r2SCAN on r2SCAN+rVV10 geometries gives a free-standing (011) slab of polar orthorhombic (Pca21) Hf0.5Zr0.5O2 with 8 cation layers (polar axis c, Hf and Zr in alternate planes, at -3% biaxial strain, with 1 × (OH⁻ added on the positive face and H⁺ added on the negative face) per 35 Å² cell) (remark: not checked against measurements; sensitive to the arrangement of H) a vacuum level difference between the polar faces (positive minus negative) of 0.91 eV.

r2SCAN+rVV10 predicts that a free-standing (001) slab of polar orthorhombic (Pca21) HfO2 with 6 cation layers (polar axis c, with 2 × (O replaced by NH) on each face per 26 Å² cell, faces named by its polarization as cut) (remark: not checked against measurements; the film left that phase as it relaxed, and what it became depends on the search; sensitive to the arrangement of H) has a vacuum level difference between the polar faces (positive minus negative) of 0.00 eV.

LDA on r2SCAN+rVV10 geometries predicts that a free-standing (111) film of 5 cation layers cut from polar orthorhombic (Pca21) ZrO2 (polar axis c, with 5 H2O taken up on each face per 46 Å² cell) (remark: not checked against measurements; some molecules are loosely bound and turn easily; sensitive to the arrangement of H) has a vacuum level difference between the polar faces (positive minus negative) of -1.90 eV.